DFT results

According to PBEsol on rescaled r²SCAN geometries, an isolated [110] wire in vacuum, 0.47 nm in diameter, of tetragonal Al3Ti [I4/mmm] (tI8 D0₂₂ lattice, 6 atoms per period, as Al4Ti2, at 300 K, current parallel to the wire) (remark: not checked against measurements; partly reconstructed from the ideal cut; gapped, so only thermal carriers conduct and the value is very unsure; another spin state competes) has a conductance in the ballistic limit of 0.263 G₀, an area-normalized ballistic conductance of 0.118 ×10¹⁵ S/m², a ballistic conductance per unit area relative to bulk of 0.241, a (σ/τ)/(σ/τ)_bulk at equal constant τ of 0.0594 and a majority-spin fraction of the ballistic conductance of 38 %. According to DFT (r2SCAN), an isolated [100] wire in vacuum, 0.96 nm in diameter, of cubic Mo3Si [Pm-3n] (24 atoms per unit cell, composition Mo18Si6, T = 300 K, transport along the wire axis) (remark: not checked against measurements; magnetic here, unlike the bulk, perhaps spuriously) has a conductance in the ballistic limit of 5.88 G₀, an area-normalized ballistic conductance of 0.635 ×10¹⁵ S/m², a ballistic conductance per unit area relative to bulk of 0.769, a (σ/τ)/(σ/τ)_bulk at equal constant τ of 0.473 and a majority-spin fraction of the ballistic conductance of 45 %.